Computed values

- Ti2Rh5Co2Al5 in P4mm: DFT-PBEsol calculated band gap 0.0 eV
- GaInAs2 in P4/mmm: DFT-PBE calculated band gap 0.0 eV; vs experimental value: Ga0.5In0.5As (alloy, F-43m): band gap 0.72 eV (polycrystal, 300 K, direct, n = 5e16 to 2.5e18 cm-3, photoconductivity)